With r2SCAN+rVV10, we obtain for BiRuTe (P2₁/c) a lowest optical vibration of 66 cm⁻¹ and a highest vibration at Γ, with the longitudinal shift of 265 cm⁻¹.
With phonons alone in PBEsol, at 300 K, we obtain for LuNbC2 (R-3m) a mean free path of electrons at 300 K of 12.6 nm.
With a photodiode's simulation (drift-diffusion, with HSE06's gap and AMSET on r2SCAN's bands), we obtain for Cd₂Ge₃O₈ (C2/m) a bandwidth-efficiency product of 0.00 GHz and a quantum efficiency at 355 nm of 0.00 %.
With r2SCAN, from the optical spectrum, we obtain for Mg₃Au₂In (Pmc2₁) a plasma energy of the free electrons of 5.97 eV.
Calculations on chalcopyrite AGSe with self-consistent phonons (a learned potential corrected by r2SCAN, on DFT's structure as the potential relaxed it when warm) yield a temperature from which it is stable by SCPH in a potential corrected to r2SCAN of 0.0 K, an anharmonicity σ, without zero-point motion, at 300 K by SCPH in a potential corrected to r2SCAN of 0.28, a static frequency of the softest mode that doubles the cell at 300 K by SCPH in a potential corrected to r2SCAN of 25 cm⁻¹, a static frequency of the lowest optical mode at Γ at 300 K by SCPH in a potential corrected to r2SCAN of 23 cm⁻¹, a static frequency of the lowest optical mode at Γ, if it's polar, at 300 K by SCPH in a potential corrected to r2SCAN of 23 cm⁻¹ and a lowest static frequency in the superlattice at 300 K by SCPH in a potential corrected to r2SCAN of 20 cm⁻¹.
Calculations on BeRh₂O₄ (Pnma) with HSE yield an energy of formation of -1.50 eV per atom.
Calculations on the (112) surface of AgCuHgSnTe4 (I-4) with r²SCAN yield a surface energy of 0.32 J/m².
Calculations on ErNi₄As₂ (P4₂/mnm) with phonons alone in r2SCAN, at 300 K yield a mean free path of electrons at 300 K in r2SCAN, with any correction for spin-orbit coupling of 5.0 nm and a phonon-limited resistivity at 300 K in r2SCAN, with any correction for spin-orbit coupling of 38.42 μΩ cm.
With HSE06, of the electrons alone, at long wavelengths, we obtain for AgZn₃GaS₅ (P1) a birefringence of 0.025 and a refractive index of 2.308.
With r²SCAN, we obtain for La₃Cu₂In₃ (C2/m) a net moment of 0.00 μB per atom.
Calculations on the (110) surface of KInTe2 (I4/mcm) with r²SCAN yield a surface energy of 0.20 J/m².
Calculations on Bi₂GeO₅ (Cmc2₁) with HSE yield a calculated least direct gap of 3.86 eV. In the lab, Bi2GeO5 (orthorhombic, Cmc21) shows an optical gap of 3.35 eV (powder, nanostructure, from absorption edge near 370 nm, nanosheet microflowers, UV-vis diffuse reflectance).